First-principles data

With GGA-PBEsol, we obtain for SbO2 in #225 a mass density of 7.110 g cm⁻³, an avg. NN distance rNN of 2.268 Å, a lattice parameter along the a axis of 5.237 Å and a minimum distance from Sb to any other atom of 2.268 Å. When SbO2 (cervantite, Pna21) is measured, the density is 6.64 g/cm³.